First-principles data

VMoReSe5Te (Cm), under +1.8% shear between [010] and [100] by r2SCAN+D3(BJ) -> energy relative to the unstrained cell 0.596 meV/atom, shear stress 0.503 GPa
Ga3In5As5Sb3 (R3m), +2.4% biaxial strain parallel to (0001), zero out-of-plane strain by r2SCAN meta-GGA -> energy relative to the unstrained cell 12.97 meV/atom, mean in-plane stress, positive in tension 2.780 GPa
SnPb3SeTe2S (Pmm2), +1.6% biaxial strain parallel to (001), zero out-of-plane strain by r2SCAN meta-GGA -> energy relative to the unstrained cell 4.764 meV/atom, mean in-plane stress, positive in tension 1.536 GPa
HfTe5 (Cmcm), +1.5% [001] uniaxial strain by r2SCAN+D3(BJ) -> energy relative to the unstrained cell 1.138 meV/atom, uniaxial stress, positive in tension 0.787 GPa
LaF2I (R-3m), biaxially strained by +1.5% in the (0001) plane by rev-vdW-DF2 -> energy relative to the unstrained cell 4.701 meV/atom, mean in-plane stress, positive in tension 2.185 GPa
Al6WTi (C2/m), -1% [100] uniaxial strain by MACE-MPA-0 (machine-learned potential) -> energy relative to the unstrained cell 1.248 meV/atom, uniaxial stress, positive in tension -2.681 GPa
SiO2 (Fd-3m), +4.5% uniaxial strain along [111], other dimensions held by r2SCAN meta-GGA -> energy relative to the unstrained cell 27.31 meV/atom, uniaxial stress, positive in tension 11.62 GPa
delafossite CuAlO2 (R-3m), +1% uniaxial strain along [0001] by DFT (PBEsol) -> energy relative to the unstrained cell 1.499 meV/atom, uniaxial stress, positive in tension 5.199 GPa
LaNiO2 (P4/mmm), +1.6% uniaxial strain along [001] by MACE-MPA-0 (machine-learned potential) -> energy relative to the unstrained cell 1.347 meV/atom, uniaxial stress, positive in tension 1.809 GPa
C2N4O4Te3 (C2/c), +1.2% uniaxial strain along [010] by rVV10 (remark: doubtful: the cell isn't fully relaxed) -> energy relative to the unstrained cell 0.504 meV/atom, uniaxial stress, positive in tension 0.724 GPa
Mn2Li14O9 (P-3), biaxially strained by +1% in the (0001) plane by rigid-ion Morse (force field) -> energy relative to the unstrained cell 0.867 meV/atom, mean in-plane stress, positive in tension 1.438 GPa
Sr2Ti2Sb2OF2 (I4/mmm), +2% biaxial strain in the (001) plane by SevenNet-0 (machine-learned potential) -> energy relative to the unstrained cell 7.964 meV/atom, mean in-plane stress, positive in tension 3.195 GPa
α-PbCsCl3, +2% [110] uniaxial strain by r2SCAN meta-GGA -> energy relative to the unstrained cell 0.724 meV/atom, uniaxial stress, positive in tension 0.374 GPa
layered hexagonal MoMgN2, under +4.5% shear between [11-20] and [0001] by MACE-MPA-0 (machine-learned potential) -> energy relative to the unstrained cell 6.000 meV/atom, shear stress 4.234 GPa
BaAuP (P-6m2), +1% uniaxial strain along [0001] by SevenNet-0 (machine-learned potential) -> energy relative to the unstrained cell 0.436 meV/atom, uniaxial stress, positive in tension 0.520 GPa
Zn3MgCdO5 (P1), -2.4% [010] uniaxial strain by r2SCAN meta-GGA -> energy relative to the unstrained cell 2.323 meV/atom, uniaxial stress, positive in tension -2.221 GPa
TiHf3S8, sheet, +3% in-plane biaxial strain by PET-OMat-S (machine-learned potential) -> energy relative to the unstrained cell 18.44 meV/atom, mean in-plane stress, positive in tension 2.472 N/m
BiInHg2Sr (C2/m), +2% biaxial strain parallel to (010), zero out-of-plane strain by BEEF-vdW -> energy relative to the unstrained cell 4.258 meV/atom, mean in-plane stress, positive in tension 1.025 GPa
Hg2CdMgSe4 (P3m1), biaxially strained by -2% in the (0001) plane by DFT (PBEsol) -> energy relative to the unstrained cell 5.886 meV/atom, mean in-plane stress, positive in tension -1.620 GPa
Ti2MgO4 (Cmcm), biaxially strained by +1.5% in the (001) plane by PET-OMAD-S (machine-learned potential) -> energy relative to the unstrained cell 5.085 meV/atom, mean in-plane stress, positive in tension 5.638 GPa
CaBiSe2Br (C2/m), +1.5% biaxial strain in the (001) plane by DFT (PBEsol) -> energy relative to the unstrained cell 2.451 meV/atom, mean in-plane stress, positive in tension 0.911 GPa
Al4AuNiSr2 (Amm2), biaxially strained by -3% in the (001) plane by r2SCAN meta-GGA (remark: doubtful) -> energy relative to the unstrained cell 19.93 meV/atom
Al5Cu2Ni2Rh (P4mm), +1% biaxial strain parallel to (001), zero out-of-plane strain by SevenNet-l3i5 (machine-learned potential) -> energy relative to the unstrained cell 2.441 meV/atom, mean in-plane stress, positive in tension 2.967 GPa
Ni2NpGe2 (P4/mmm), +1% [001] uniaxial strain by DFT (PBEsol) (remark: doubtful: the reference from which the result counts may be unsound) -> energy relative to the unstrained cell -1.776 meV/atom